Computed values

added hydrogen atom in amorphous W2N, averaged over supercells, no ZPE correction; RPBE on rescaled r2SCAN geometries (remark: not checked against measurements; the glass itself settled at a site, which makes this unsure; for H in metallic glasses such barriers are mostly above the measured ones; a learned potential made the glass); activation energy of diffusion: 1.05 eV
a-InGaZnO (In:Ga:Zn = 1:4:1), Ga atom (bonded to 4 O; 2.69 Å from the defect) at interstitial H (charge -1; as H on metal; nearest metals Zn at 1.6 Å, Ga at 1.8 Å, Ga at 2.7 Å, Ga at 3.4 Å and Ga at 3.4 Å); DFT (r2SCAN) (remark: such values missed their lab check; a learned potential made the glass; usually not the lowest form at this charge; the sign means little, as η is near 1); quadrupole coupling C_Q of ⁷¹Ga: 12.0 MHz; field-gradient asymmetry η: 0.96
initially bare Cu(110), after adsorbing 5.6 F per nm², removal of one surface atom as Cu(g), 0.72 nm² cell; r2SCAN+rVV10 (remark: not checked against measurements; an upper bound); removal energy (at the easiest site found, with any ligands taken from the surface): 4.59 eV
1T-PtSe2 monolayer, free-standing, with adjacent upper-face and lower-face Se vacancies at minimum separation and one Ir atom, where the adatom comes to rest; r2SCAN+rVV10 (remark: this method missed its lab check); distance from the sheet's mid-plane: 1.32 Å
a-InGaZnO (In:Ga:Zn = 1:2:1), O atom (of a hydroxyl; neighbours Ga at 1.90 Å (which has 4 O), Ga at 1.97 Å (5 O); H at 0.971 Å; 0.97 Å from the defect) at interstitial H (charge +1; as a hydroxyl; nearest metals Ga at 2.4 Å, Ga at 2.4 Å, Zn at 2.4 Å, Ga at 2.7 Å and Zn at 2.8 Å); HSE06 on r2SCAN geometries (remark: such values missed their lab check; a learned potential made the glass; the sign means little, as η is near 1); quadrupole coupling C_Q of ¹⁷O: -6.40 MHz; field-gradient asymmetry η: 0.95
clean W(110), reaction [C2H6N]* + Hf(OiPr)4 → OiPr* + [C2H6N]Hf(OiPr)3 (Hf(OiPr)4 = tetraisopropoxohafnium) at a full inhibitor layer of bis(dimethylamino)dimethylsilane (bound by SiMe2(NMe2)2 → SiC4H12N* + C2H6N*; 1.3 per nm²), slab cell with a surface area of 1.48 nm²; optB88-vdW//r2SCAN+rVV10 (remark: not checked against measurements; from a constrained structure, not a true saddle); transition-state energy (relative to the separated reactants): 0.98 eV; activation barrier (from the adsorbed state): 2.19 eV
uncovered (111) face of CoSi2 with a terminal silicon–cobalt–silicon trilayer, C atom (bonded to 3 H and Pt; 6.3 Å above the adsorbate-free surface's top heavy atom) of intact adsorbed Pt(MeCp)Me3, surface coverage 0.91 nm⁻²; r2SCAN ΔSCF on r2SCAN+rVV10 geometries (remark: not checked against measurements); initial-state part of the C 1s shift (relative to C bonded to 3 H and Pt in gaseous Pt(MeCp)Me3, after adding the adsorbate-free surface's work function): 2.22 eV
Cl substituting for Cu at the metastable form of the coincidence interface of Al-terminated θ-CuAl2(001) with N-terminated WC-type TaN(0001), solute on an Cu site 1.8 Å from the interface, one per 1.08 nm², 3:15 cell match, 15° rotation, TaN strain 0.1% and -3.7%; DFT (r2SCAN) (remark: not checked against measurements; an idealized interface, with no sites tried inside the TaN; the clean interface may be only metastable; a lower structure may exist; the solute relaxes over 1 Å off that site); segregation energy from a substitutional site in bulk CuAl2 (negative if bound): -1.30 eV
wurtzite AlN with Mg on 16.7% of the cation sites and Ta on 8.33% of the cation sites, (0001) film at +2% biaxial strain, one quasi-random Al36Mg8Ta4N48 cell; r2SCAN+rVV10; volume per cation site: 22.49 Å³; c/a ratio: 1.522; mean internal parameter u: 0.3923; mean in-plane stress (positive if tensile): 7.0 GPa
the gas-phase ion-pair formation e⁻ + Ru(EtCp)Et(CO) → RuEt(CO)⁺ (rearranged) + EtCp⁻ + e⁻; PBE0-D3(BJ)//ωB97X-D3(BJ) (remark: not checked against measurements; a ground state's spin is unsure); thermochemical threshold energy at 0 K: 9.42 eV
one Sr adatom on freestanding monolayer h-BN with a ring vacancy of six atoms; rev-vdW-DF2 on r2SCAN+rVV10 geometries (remark: the same calculation in r2SCAN+rVV10 missed its lab check); binding energy (at its deepest site, against the free atom, positive if bound): 5.65 eV; energy relative to an adatom on the pristine sheet (at its deepest site): -5.43 eV
VSi2 (P6222), 0.2 at.% excess Si; PBEsol + dilute-defect thermodynamics (remark: the same calculation in r2SCAN missed its lab check on diffusion in compounds; a lower path may exist); effective activation energy at 300 °C of diffusion by the V vacancy, formation plus migration (along c): 4.88 eV; effective activation energy at 300 °C of diffusion by the Si antisite-vacancy pair, formation plus migration (along c): 4.46 eV
clean Ru(0001), surface Ru atom (bonded to 9 Ru, and to F of the adsorbate; level with the adsorbate-free surface's top heavy atom; one of 2 alike) beside intact adsorbed SF4, surface coverage 0.99 nm⁻²; RPBE ΔSCF on r2SCAN+rVV10 geometries (remark: its lab check passed, but had no case like this; at best metastable, as a reacted form is lower); core-level Ru 3d5/2 binding energy (from the Fermi level, calibrated to one measured line): 279.80 eV; core-level Ru 3d5/2 binding-energy shift (relative to the substrate's own line): -0.20 eV
ZnGaInO4 (P2/m), interstitial fluorine, cation-ordered cell, M = 3 μB at charge +2, M = 2 μB at charge +1, metastable structure in charge state +1; DFT (r2SCAN) (remark: the same atoms are lower as another defect; one charge would lose its carrier to a band; depends on the cell's size); mass-weighted displacement ΔQ between the charge states (+2/+1): 0.78 amu^½ Å; largest displacement of an atom between the charge states (+2/+1): 0.04 Å
rutile SnO2 (P42/mnm), W on Sn's site, charge +2, no free-carrier scattering, 1e20 defects/cm³; PBEsol (partly with r2SCAN force constants) + T-matrix and Boltzmann transport (remark: the same calculation in r2SCAN missed its lab check on dopants that give free carriers; the defect's scattering is probably a little low; the change in the bonds probably reaches beyond the atoms calculated); lattice thermal conductivity at 300 K (perpendicular to c): 23.7 W/(m K); lattice thermal conductivity at 300 K (along c): 33.4 W/(m K)
the gas-phase dissociative ionization e⁻ + RuH2(CO) → RuH(CO)⁺ + H + 2 e⁻; r2SCAN-D4//ωB97X-D3(BJ) (remark: not checked against measurements); thermochemical threshold energy at 0 K: 11.08 eV
an O vacancy with added H near the interface of SiO2 on the polar faces of GaN, 0.7 Å into the amorphous SiO2 from interface 1, the Ga face, (0001), of GaN against SiO2; hybrid DFT (HSE06) (remark: one site in one model; not checked against measurements); binding energy (positive if bound) relative to interstitial H 3.9 Å into the amorphous SiO2 (Fermi level at mid-gap of GaN): -0.26 eV
a parallel bilayer of CdBr2 on InSe midway between AbbA BcA and AbbA CaB stacking, sites lettered from the bottom, anions in capitals, strained to a common lattice; r2SCAN+rVV10 (remark: not checked against measurements); energy relative to AbbA BcA stacking: 15.48 meV per unit cell; interlayer spacing between the facing atomic planes: 3.305 Å; electrostatic potential step (vacuum above minus below): 60.4 mV
PtF3 adsorbed on Si-terminated PtSi(011) (axes b < a < c); rev-vdW-DF2 (remark: this method missed its lab check on binding energies; some starts fell apart, so it may be short-lived); harmonic free energy of adsorption at 10 Pa (200 °C): -3.85 eV; harmonic free energy of adsorption at 10 Pa (300 °C): -3.58 eV; harmonic free energy of adsorption at 10 Pa (400 °C): -3.30 eV
amorphous In-Ga-Zn oxide (In:Ga:Zn = 2:3:1), Ga atom (bonded to 5 O; 2.99 Å from the defect) at interstitial H (charge -1; as H on metal; nearest metals Ga at 1.6 Å, In at 2.2 Å, Ga at 3.0 Å, Zn at 3.0 Å and Ga at 3.3 Å); DFT (r2SCAN) (remark: not checked against measurements; a learned potential made the glass; usually not the lowest form at this charge; includes a lasting rearrangement of the glass; without the cell's charged background, about 0.2 eV higher per unit of positive charge; with the core hole its sign may differ); initial-state Ga 1s binding-energy shift (relative to its element's mean in the defect-free film): 0.35 eV; initial-state Ga 1s binding-energy shift (relative to the same atom without the defect): 0.04 eV
indium zinc oxide (amorphous, 1 In per 2 Zn), Zn atom (bonded to 4 O; 3.87 Å from the defect) at an O vacancy holding one H (charge -1; as H on metal; the missing O was bonded to 2 In and 2 Zn; nearest metals Zn at 1.9 Å, Zn at 2.0 Å, In at 2.2 Å, In at 2.4 Å and Zn at 3.3 Å); DFT (r2SCAN) (remark: not checked against measurements; a learned potential made the glass; it may ionize in a larger cell; metals trap two of the electrons, and in HSE06 such forms are almost never as stable as charge +1; without the cell's charged background, about 0.2 eV higher per unit of positive charge; with the core hole its sign may differ); initial-state Zn 1s binding-energy shift (relative to its element's mean in the defect-free film): 0.05 eV; initial-state Zn 1s binding-energy shift (relative to the same atom without the defect): 0.01 eV
gas-phase dissociative electron attachment e⁻ + GaCl3(SMe2) → GaCl2(SMe2)⁻ + Cl; B2GP-PLYP-D3(BJ)//ωB97X-D3(BJ) (remark: not checked against measurements); thermochemical threshold energy at 0 K: 1.96 eV
dissociation of adsorbed Al(N(CH3)3) into Al* and N(CH3)3* on Ir(111); harmonic transition-state theory on RPBE//rev-vdW-DF2; log10 of the forward rate constant in s⁻¹ (200 °C): -0.9; log10 of the forward rate constant in s⁻¹ (300 °C): 1.6; log10 of the forward rate constant in s⁻¹ (400 °C): 3.3; log10 of the backward rate constant in s⁻¹ (300 °C, per site at unit coverages): 11.8
gaseous HfCl3I, name: trichloroiodohafnium; ωB97M-V without VV10//ωB97X-D3(BJ); dipole moment: 0.35 D
amorphous HfO2 with 6.7 OH per nm², reaction C3H9OSi* + H2O → C3H10OSi + OH* at a full inhibitor layer of (diethylamino)trimethylsilane (bound by SiMe3(NEt2) + H* → SiC3H9* + C4H11N; 2.5 per nm²), 1.19 nm² cell; r2SCAN+rVV10 (remark: this method missed its lab check on layers' densities and losses; one patch of a glass that a learned potential made); activation barrier (from the adsorbed state): 0.80 eV; transition-state energy (relative to the separated reactants): 0.00 eV; reaction energy (from the separated reactants to the adsorbed products): -0.03 eV; reaction energy (from the separated reactants to the separated products): 0.42 eV; desorption energy of the gaseous product: 0.46 eV
β-Ga2O3 (C2/m), substitutional zinc on the gallium site, charge 0, spin 1/2, on the Ga site with 4 O at a mean 1.84 Å, about Cs symmetry, nucleus: Ga with 6 O at 1.94 to 2.09 Å, 3.71 Å from the atom with the most spin; hybrid DFT (HSE06) (remark: the isotropic part lacks core polarization); isotropic ⁶⁹Ga hyperfine coupling a: -3.35 MHz; axial ⁶⁹Ga hyperfine coupling b (A∥ = a + 2b): 0.33 MHz
the gas-phase dissociation AlMe2(NMe2) → AlMe2 + NMe2; PBE0-D3(BJ)//ωB97X-D3(BJ) (remark: not checked against measurements); bond dissociation energy at 0 K: 3.85 eV
wurtzite GaN with B on 8.33% of the cation sites, (0001) film at -1% biaxial strain, one quasi-random Ga44B4N48 cell, lowest unconstrained path found for polarization reversal in 48 formula units; r2SCAN+rVV10 (remark: not checked against measurements); switching barrier: 121.4 meV per formula unit
indium gallium oxide (amorphous, 3 In per 1 Ga), O atom (bonded to 4 In at 2.18 to 2.59 Å), pristine, quenched model 3; DFT (r2SCAN) (remark: such values missed their lab check; a learned potential made the glass; the sign means little, as η is near 1); quadrupole coupling C_Q of ¹⁷O: 2.06 MHz; field-gradient asymmetry η: 0.97
Ti(NH2)2 + NH2⁺ product channel in the gas-phase dissociation of Ti(NH2)3⁺; ωB97M-V//ωB97X-D3(BJ) (remark: not checked against measurements); dissociation energy at 0 K: 8.69 eV
bare copper(111) versus amorphous SiO2, OH coverage 4.1 nm⁻², initial uptake of tetrakis(dimethylamido)zirconium after the inhibitor acetic acid (100 Pa; a layer with a one-molecule gap in each cell wherever it stays), precursor gas at 10 Pa; transition-state theory on rev-vdW-DF2//r2SCAN+rVV10 (no better than guessing on published processes) (remark: this method missed its lab check on sticking probabilities; first steps on ideal surfaces, not a film's selectivity; one patch of a glass that a learned potential made; the slab has a lower form; this approach missed its lab check on selectivity; uptake on Cu(111) is rough; uptake on SiO2 is rough); log10 of the uptake rate on Cu(111) over that on SiO2 (150 °C): -5.1
polar orthorhombic (Pca21) ZrO2 with Si on 6.25% of the cation sites and uncompensated vacancies on 3.12% of the O sites, stress-free, one quasi-random Zr30Si2O62 cell; hybrid DFT (HSE06) (remark: not checked against measurements); calculated band gap (counting any defect levels): 2.11 eV